DFT results

Sn₃GeSe₄ in Pm, Al_Ge center, 1 in 4 by rVV10 => ⟨d⟩ from the doped site to its 3 NNs 2.470 Å, ΔV/V (per-atom volumes) 0.272 %